Computed values

r2SCAN run on gallia (Ga2O3) (R-3c, No. 167), corundum structure, uniaxial tension along [2-1-10], all other stress components relaxed (remark: not checked against measurements; approximate; only a few wavevectors were tested) finished: true stress at the onset of the first instability (elastic) = 24.8 GPa, engineering strain at which the crystal first becomes unstable in tension = 10.7 %